Calculated properties

Compound	Space group	Method	DOS near EF (about ±0.2 eV) [states/eV per atom]	⟨vF⟩ [10⁵ m/s]
cubic NiZnGaAl	No. 216	HSE	0.377	7.946